DFT results

amorphous HfO2 between TiN(001) electrodes with 5.2 more O per nm², O atom (bonded to 3 Hf at 2.03 to 2.16 Å; 2.2 Å from the defect's centre; 4.1 Å into the amorphous HfO2 from the electrode's outer plane) at an O vacancy (4.2 Å into the amorphous HfO2 from the electrode's outer plane) in a stack by PBEsol ΔSCF on r2SCAN geometries (remark: atoms' shifts narrowly missed their lab check; one small model of the interface; the stack has a lower, rebuilt form; includes a wider rearrangement of the stack) => core-level O 1s binding-energy shift (relative to the same atom without the defect) 0.86 eV, initial-state part of the O 1s shift (relative to the same atom without the defect) 0.85 eV, final-state (screening) part of the O 1s shift (relative to the same atom without the defect) 0.01 eV
a-Al2O3 functionalized with OH at 7.2 groups/nm², O atom (bonded to H and C, and to Al of the surface) of intact adsorbed iPrOH, adsorbed at a surface density of 0.90 × 10¹⁴ per cm² by r2SCAN ΔSCF on r2SCAN+rVV10 geometries (remark: not checked against measurements; one small patch, and a learned potential made the glass; the surface is metastable, as it has a lower form) => core-level O 1s binding-energy shift (relative to O bonded to H and C in gaseous iPrOH) 0.96 eV, initial-state part of the O 1s shift (relative to O bonded to H and C in gaseous iPrOH) 2.17 eV, final-state (screening) part of the O 1s shift (relative to O bonded to H and C in gaseous iPrOH) -1.21 eV
amorphous HfO2/amorphous In2O3 heterostructure, O atom (bonded to 3 Hf at 1.99 to 2.14 Å; 5.3 Å into the amorphous HfO2 from the interface) in a stack by HSE06 ΔSCF (remark: atoms' shifts narrowly missed their lab check; one small model of the interface; includes this model's interface dipole) => core-level O 1s binding-energy shift (relative to the mean line inside the amorphous In2O3) 0.50 eV
a-SiO2 functionalized with OH at 4.1 groups/nm², O atom (in a molecule with no bond to the surface; bonded to C; accepting 2 H bonds from O) of intact adsorbed acetic acid, adsorbed at a surface density of 0.69 × 10¹⁴ per cm² by HSE06 ΔSCF on r2SCAN+rVV10 geometries (remark: not checked against measurements; one small patch, and a learned potential made the glass; the surface is metastable, as it has a lower form) => core-level O 1s binding-energy shift (relative to O bonded to C in gaseous AcOH) 0.14 eV